Simulation summary

Q: What does PBE0-D3(BJ)//ωB97X-D3(BJ) give for gaseous IrCp(CO)(PMe3) (name: carbonyl(cyclopentadienyl)(trimethylphosphine)iridium) (remark: not checked against measurements)?
A: The VIE is 6.51 eV and the IE_ad is 6.24 eV.